First-principles data

Within r²SCAN+rVV10, amorphous Ge32Si24Te44 (remark: a learned potential made the glass) is found to have a mass density of 4.772 g/cm³, a Young's modulus (Y) of 32.8 GPa, an average coordination number of 3.12, an avg. bond length of 2.561 Å and an energy of formation ΔE<sub>f</sub> of 0.0741 eV/atom.
Within r²SCAN+rVV10, (Al<sub>2</sub>O<sub>3</sub>)<sub>0.481</sub>(Y<sub>2</sub>O<sub>3</sub>)<sub>0.37</sub>(SiO<sub>2</sub>)<sub>0.148</sub> glass (remark: a learned potential made the glass) is found to have a mass density of 3.884 g/cm³, a Young's modulus (Y) of 113 GPa, a mean cationic coordination number ⟨CN⟩ of 5.15, an avg. bond length of 2.041 Å and an energy of formation ΔE<sub>f</sub> of -3.47 eV/atom.